compound & space group & case & method & remark & result \\
\hline
BaS$_2$ & I4/mcm & - & r²SCAN+rVV10 & - & Ba-projected mean phonon frequency 89 cm-1; S-projected mean phonon frequency 208 cm-1 \\
Sr3Lu4O9 & R32 & electrons & r²SCAN+SOC & - & (S²σ/τ)_max at T = 300 K 2.8 ×10¹⁰ W/(m K² s); (S²σ/τ)_max at T = 600 K 7.1 ×10¹⁰ W/(m K² s); (S²σ/τ)_max at T = 900 K 11 ×10¹⁰ W/(m K² s) \\
Cd$_2$P$_3$Cl & C2/c & - & r²SCAN+SOC & - & intrinsic thermopower at 900 K -317 uV/K \\
La3CoWO6S3 & P63/m & - & r²SCAN & - & ω$_{LO}$,max 635 cm-1 \\
DyVO$_3$ & Pnma & - & r²SCAN+U & - & one-dimensional rms displacement of Dy atoms at 0 K 0.031 Å; one-dimensional rms displacement of V atoms at 0 K 0.036 Å; one-dimensional rms displacement of O atoms at 0 K 0.053 Å \\
BaCuF$_5$ & Immm & - & r²SCAN & - & one-dimensional rms displacement of Ba atoms at 298 K 0.108 Å; one-dimensional rms displacement of Cu atoms at 298 K 0.099 Å; one-dimensional rms displacement of F atoms at 298 K 0.137 Å \\
WSeS & P-3m1 & - & r²SCAN+rVV10 and r²SCAN & - & position of the strongest Raman peak 286 cm-1; % of total integrated Raman intensity in the dominant peak 48; scattering efficiency of the strongest Raman line 1900 ×10⁻⁹ per cm per sr; Raman scattering efficiency integrated over the whole spectrum 3900 ×10⁻⁹ per cm per sr; average high-frequency dielectric constant ε$_∞$ 11.23 \\
SrEr$_2$S$_4$ & Pnma & - & r²SCAN & - & constant-volume specific heat capacity at 298 K 0.295 J/g·K \\
BaTe3 & P-421m & - & r²SCAN+rVV10 and r²SCAN & - & Fröhlich polaron constant α of conduction electrons 1.07; E$_b$ (electron polaron) 15 meV; polaron mass for electrons 0.72 m_0; effective LO phonon energy ħω_LO 13 meV \\
TiW$_3$ & Immm & - & r²SCAN & - & unscreened plasma energy ħω_pl 5.8 eV; rms Fermi velocity 0.52 ×10⁶ m/s; electronic density of states N(E$_F$) for both spin directions 0.76 per eV per atom; Eliashberg coupling constant λ 0.37; λ$_{tr}$ 0.36; λ$_{tr}$-weighted median phonon energy 21 meV \\
Cu$_2$ZnSnSe$_3$S & P1 & - & r²SCAN & - & Cu-projected mean phonon frequency 116 cm-1; Zn-projected mean phonon frequency 142 cm-1; Sn-projected mean phonon frequency 138 cm-1; Se-projected mean phonon frequency 156 cm-1; S-projected mean phonon frequency 263 cm-1 \\
Cu$_2$B$_2$SeS$_3$ & C2 & - & r²SCAN & signs depend on the cell's orientation & piezoelectric strain coefficient d$_{14}$ 2.2 pC/N; piezoelectric strain coefficient d$_{16}$ -0.7 pC/N; piezoelectric strain coefficient d$_{21}$ 0.1 pC/N; piezoelectric strain coefficient d$_{22}$ 0.0 pC/N; piezoelectric strain coefficient d$_{23}$ -0.3 pC/N; piezoelectric strain coefficient d$_{25}$ 1.2 pC/N \\